Calculated properties

Within r²SCAN, La2Pt2Sn (P4/mbm) is found to have an electrons per atom (filled shells, La 5d) of 2.1, a band centre from the Fermi level (filled shells, La 5d) of -2.91 eV, an electrons per atom (filled shells, La 4f) of 0.2, a band centre from the Fermi level (filled shells, La 4f) of -2.21 eV, an electrons per atom (filled shells, Pt 5d) of 9.0 and a band centre from the Fermi level (filled shells, Pt 5d) of -3.28 eV. Ca4MgCu (F-43m) was studied in r²SCAN, where its mean Bader charge (Ca) equals 1.10 e, its mean Bader charge (Mg) equals -1.76 e and its mean Bader charge (Cu) equals -2.66 e.